Computed values

Formula  System  Method  Remark  Result
Al5Y3O12 garnet  Hf on the Y site, Δμ_i = 0 for all elements, relative to the elemental phases  r2SCAN with HSE06 band edges  not checked against measurements  formation energy with Fermi level in mid gap 0.28 eV; most stable charge with Fermi level in mid gap 1 e
F-43m InAs containing 6.6×10²⁰ cm⁻³ of Sn_In defects (3.7% of In sites)  ordered neutral dopants, r2SCAN+rVV10 lattice parameters of the pristine host, spin-orbit coupling neglected  r2SCAN meta-GGA  the same calculation in HSE06 missed its lab check  rise of the absorption edge (undoped host with as many electrons in rigid bands) 1.449 eV; optical effective mass (undoped host with as many electrons in rigid bands) 0.239 m_e; unscreened plasma energy (undoped host with as many electrons in rigid bands) 1.95 eV
gaseous ZnMe(CH2SiMe3)  name: methyl(trimethylsilylmethyl)zinc  ωB97M-V//ωB97X-D3(BJ)  not checked against measurements; more diffuse functions might bind the anion more; the ion is at best metastable  adiabatic electron affinity -0.38 eV; anion vertical detachment energy 0.14 eV
unsupported (001) nanosheet of 7 cation layers taken from the θ polymorph of Al2O3 (C2/m)  Miller indices referred to a 11.8 × 2.9 × 5.6 Å cell, clean surface  r2SCAN+rVV10  not checked against measurements  mean bond length of O bound to 2 cations (at the face with the higher vacuum level) 1.66 Å; mean Bader charge of O bound to 2 cations (at the face with the higher vacuum level) -1.61 e; mean bond length of O bound to 3 cations (at the face with the higher vacuum level) 1.86 Å; mean Bader charge of O bound to 3 cations (at the face with the higher vacuum level) -1.66 e; mean bond length of O bound to 4 cations (at the face with the higher vacuum level) 1.98 Å; mean Bader charge of O bound to 4 cations (at the face with the higher vacuum level) -1.68 e
gaseous SiCpCl  name: chloro(cyclopentadienyl)silicon  ωB97M-V without VV10//ωB97X-D3(BJ)  not checked against measurements  mean static electronic polarizability 14.9 Å³
single F atom adsorbed on suspended single-layer black phosphorus  -  HSE06 hybrid DFT  not checked against measurements  formation energy when neutral (from F2 gas) -1.88 eV
an isolated pair of neutral Fe and Cd atoms  lowest electronic state found, head-on collision, by centre-of-mass energy  scalar-relativistic r2SCAN  not checked against measurements  distance of closest approach (at 1 eV) 2.059 Å; distance of closest approach (at 3 eV) 1.884 Å; distance of closest approach (at 10 eV) 1.636 Å; distance of closest approach (at 30 eV) 1.377 Å; distance of closest approach (at 100 eV) 1.083 Å; distance of closest approach (at 300 eV) 0.832 Å
complex formation equilibrium C2H3N3 + [Cu(H2O)6]²⁺ ⇌ [Cu(C2H3N3)(H2O)5]²⁺ + H2O in aqueous medium  ligand, in any protonation state: 1,2,3-triazole  PBE0-D3(BJ)/SMD//B3LYP-D4 with 12 explicit outer waters  the same calculation in ωB97M-V/SMD missed its lab check; the method's mean absolute error on like measurements is 2.2 log units  log10 of the binding constant at 25 °C 2.8